free-standing (0001) film of 6 cation layers cut from hexagonal (P-3m1) La₂O₃, hkl for a, b, c = 3.9, 3.9, 6.1 Å, (2×2) lateral supercell, no adsorbates, 2 Sr_La and 1 V_O in each 53 Å² surface cell, dopants mid-film | r²SCAN on r²SCAN+rVV10 geometries (remark: not checked against measurements) | solution energy (taking up rock-salt SrO and giving off hexagonal La2O3): 0.635 eV per Sr | magnitude of the change on doping in the vacuum-level step: 0.21 eV